DFT results

Compound; Symmetry; System; Theory; EA [eV]
C18H28Cl4N4O10S2Zn; P-1; (010) surface, 2 H (out of 3 H) termination above H (out of 3 H) and H, from the bulk band edges; r2SCAN+rVV10; 2.36
Ba4Bi2O9; P-1; (10-2) surface, O termination above 2 O, from the bulk band edges; HSE06; 3.02